RPBE on rescaled rev-vdW-DF2 geometries predicts that one Sb atom filling a single Ir vacancy 0.6 Å beneath the Si-terminated (011) facet of IrSi (off-site relaxation of Sb, indices for a cell with b < a < c) (remark: the same calculation in rev-vdW-DF2 missed its lab check on pure metals; metastable, as the impurity lies lower away from the site) has a substitution energy (Sb taken from gaseous SbH3 minus 3/2 H2, Ir returned to solid Ir) of -0.48 eV.
BEEF-vdW on rescaled rev-vdW-DF2 geometries gives Al in place of one Si atom 4.6 Å below the Si/Ti-terminated C54-TiSi2(131) surface (axes a < b < c) (remark: the same calculation in rev-vdW-DF2 missed its lab check on pure metals) a substitution energy (Al taken from solid Al, Si returned to solid Si) of 0.40 eV.
RPBE on rescaled rev-vdW-DF2 geometries gives one S atom filling a single Nb vacancy 3.3 Å beneath the Si-terminated (10-12) facet of NbSi2 (off-site relaxation of S) (remark: the same calculation in rev-vdW-DF2 missed its lab check on pure metals; metastable, as a structure with a displaced host atom lies lower) a substitution energy (S taken from gaseous H2S minus H2, Nb returned to solid Nb) of 4.07 eV and a segregation energy (from the like site 4.1 Å deep, negative if this site is favored) of -0.36 eV.
RPBE on rescaled rev-vdW-DF2 geometries predicts that substitutional Ge at the Rh site 4.3 Å below the Al/Rh-terminated RhAl(110) surface (remark: the same calculation in rev-vdW-DF2 missed its lab check on pure metals) has a substitution energy (Ge taken from solid Ge, Rh returned to solid Rh) of 3.59 eV.
r2SCAN+rVV10 on rescaled rev-vdW-DF2 geometries gives As-substituted Al3Ta(110) (Al-terminated, one Al → As, site depth 5.3 Å) (remark: the same calculation in rev-vdW-DF2 missed its lab check on pure metals) a substitution energy (As taken from gaseous AsH3 minus 3/2 H2, Al returned to solid Al) of 0.36 eV.
r2SCAN+rVV10 on rescaled rev-vdW-DF2 geometries predicts that Rh substituting for one Al atom in the top layer of Al/Ir-terminated IrAl(110) (remark: the same calculation in rev-vdW-DF2 missed its lab check on pure metals) has a substitution energy (Rh taken from solid Rh, Al returned to solid Al) of 2.88 eV and a segregation energy (from the like site 4.4 Å deep, negative if this site is favored) of -0.86 eV.
r2SCAN+rVV10 on rescaled rev-vdW-DF2 geometries predicts that substitutional B at the Co site 4.1 Å below the Al/Co-terminated CoAl(110) surface (remark: the same calculation in rev-vdW-DF2 missed its lab check on pure metals; the slab may have a lower magnetic state; run without spin, though it may be magnetic) has a substitution energy (B taken from gaseous BH3 minus 3/2 H2, Co returned to ferromagnetic solid Co) of 2.01 eV.
r2SCAN+rVV10 on rescaled rev-vdW-DF2 geometries gives N in place of one Ni atom 3.8 Å below the Si-terminated NiSi2(111) surface (N relaxes off the site) (remark: the same calculation in rev-vdW-DF2 missed its lab check on pure metals; a whole plane shifted sideways, so it may depend on the slab's size) a substitution energy (N taken from gaseous NH3 minus 3/2 H2, Ni returned to ferromagnetic solid Ni) of 3.64 eV.
rev-vdW-DF2 gives Ag in place of one Nb atom 4.6 Å below the Nb(110) surface (remark: this method missed its lab check on pure metals) a substitution energy (Ag taken from solid Ag, Nb returned to solid Nb) of 0.47 eV.
rev-vdW-DF2 predicts that a single oxygen atom substituted into the platinum lattice 2.3 Å beneath the (111) face (off-site relaxation of O) (remark: this method missed its lab check on pure metals; metastable, as the impurity lies over 1 eV lower away from the site) has a substitution energy (O taken from gaseous H2O minus H2, Pt returned to solid Pt) of 3.37 eV and a segregation energy (from the like site 4.6 Å deep, negative if this site is favored) of -0.10 eV.
BEEF-vdW on rescaled rev-vdW-DF2 geometries predicts that Mo in place of one W atom 4.4 Å below the W(110) surface (remark: the same calculation in rev-vdW-DF2 missed its lab check on pure metals) has a substitution energy (Mo taken from solid Mo, W returned to solid W) of -0.03 eV.
rev-vdW-DF2 predicts that the NiSi(010) slab with one B atom substituted at the Ni site 5.0 Å below its Ni/Si-terminated surface (axes chosen so that b < a < c) (remark: this method missed its lab check on pure metals) has a substitution energy (B taken from gaseous BH3 minus 3/2 H2, Ni returned to ferromagnetic solid Ni) of 1.78 eV.
rev-vdW-DF2 predicts that As in place of one Pt atom 4.0 Å below the Si-terminated PtSi(011) surface (axes b < a < c) (remark: this method missed its lab check on pure metals) has a substitution energy (As taken from gaseous AsH3 minus 3/2 H2, Pt returned to solid Pt) of 2.28 eV.
RPBE on rescaled rev-vdW-DF2 geometries predicts that Si-terminated tetragonal WSi2(112) with one W atom 5.1 Å below the surface replaced by P (remark: the same calculation in rev-vdW-DF2 missed its lab check on pure metals) has a substitution energy (P taken from gaseous PH3 minus 3/2 H2, W returned to solid W) of 4.05 eV.
BEEF-vdW on rescaled rev-vdW-DF2 geometries predicts that the Al3Sc(111) slab with one C atom substituted at the Al site 2.5 Å below its Al/Sc-terminated surface (off-site relaxation of C) (remark: the same calculation in rev-vdW-DF2 missed its lab check on pure metals) has a substitution energy (C taken from gaseous CH4 minus 2 H2, Al returned to solid Al) of 3.28 eV and a segregation energy (from the like site 4.9 Å deep, negative if this site is favored) of -0.21 eV.
BEEF-vdW on rescaled rev-vdW-DF2 geometries predicts that Ir-substituted CoSi2(111) (Si-terminated, one Si → Ir, site depth 6.1 Å) (remark: the same calculation in rev-vdW-DF2 missed its lab check on pure metals; the thin clean slab is slightly more stable with its upper planes slid) has a substitution energy (Ir taken from solid Ir, Si returned to solid Si) of 0.36 eV.
RPBE on rescaled rev-vdW-DF2 geometries gives B in place of one Sc atom 2.6 Å below the Sc-terminated ScSi(010) surface (axes c < a < b, B relaxes off the site) (remark: the same calculation in rev-vdW-DF2 missed its lab check on pure metals; metastable, as a structure with a displaced host atom lies over 1 eV lower) a substitution energy (B taken from gaseous BH3 minus 3/2 H2, Sc returned to solid Sc) of 3.32 eV.
r2SCAN+rVV10 on rescaled rev-vdW-DF2 geometries predicts that Cl in place of one Si atom in the top plane of the Si-terminated MnP-type RhSi(011) surface (off-site relaxation of Cl, indices for a cell with b < a < c) (remark: the same calculation in rev-vdW-DF2 missed its lab check on pure metals; metastable, as the impurity lies lower away from the site) has a substitution energy (Cl taken from gaseous HCl minus ½ H2, Si returned to solid Si) of 0.94 eV and a segregation energy (from the like site 4.2 Å deep, negative if this site is favored) of -2.62 eV.
rev-vdW-DF2 predicts that Ga_Si in TaSi2(10-12) (Si-terminated, top-plane site) (remark: this method missed its lab check on pure metals) has a substitution energy (Ga taken from gaseous GaH3 minus 3/2 H2, Si returned to solid Si) of -1.21 eV and a segregation energy (from the like site 4.2 Å deep, negative if this site is favored) of -0.23 eV.
RPBE on rescaled rev-vdW-DF2 geometries predicts that a single platinum atom substituted into the molybdenum lattice 4.4 Å beneath the (110) face (remark: the same calculation in rev-vdW-DF2 missed its lab check on pure metals) has a substitution energy (Pt taken from solid Pt, Mo returned to solid Mo) of 0.35 eV.
BEEF-vdW on rescaled rev-vdW-DF2 geometries predicts that Cl in place of one Al atom 5.4 Å below the Al-terminated Al3Ti(110) surface (remark: the same calculation in rev-vdW-DF2 missed its lab check on pure metals) has a substitution energy (Cl taken from gaseous HCl minus ½ H2, Al returned to solid Al) of 2.50 eV.
BEEF-vdW on rescaled rev-vdW-DF2 geometries gives Ru in place of one Si atom 0.5 Å below the Si-terminated tetragonal MoSi2(112) surface (remark: the same calculation in rev-vdW-DF2 missed its lab check on pure metals; metastable, as a structure with a displaced host atom lies lower) a substitution energy (Ru taken from solid Ru, Si returned to solid Si) of 0.79 eV and a segregation energy (from the like site 4.4 Å deep, negative if this site is favored) of -1.73 eV.
BEEF-vdW on rescaled rev-vdW-DF2 geometries predicts that a substitutional Sn atom in the topmost atomic layer of the stepped Rh(211) surface (remark: the same calculation in rev-vdW-DF2 missed its lab check on pure metals) has a substitution energy (Sn taken from solid α-Sn, Rh returned to solid Rh) of -2.30 eV and a segregation energy (from the like site 4.5 Å deep, negative if this site is favored) of -1.81 eV.
r2SCAN+rVV10 on rescaled rev-vdW-DF2 geometries predicts that Ru in place of one Si atom 4.2 Å below the Ru/Si-terminated CsCl-type RuSi(110) surface (remark: the same calculation in rev-vdW-DF2 missed its lab check on pure metals) has a substitution energy (Ru taken from solid Ru, Si returned to solid Si) of 3.09 eV.